Simulation summary

compound; symmetry; system; theory; density of states within about 0.4 eV of the Fermi level [states/eV per atom]
ScY4As5; I4/m, tetragonal; Ca_Sc, 1 in every 4 substituted; BEEF-vdW; 0.157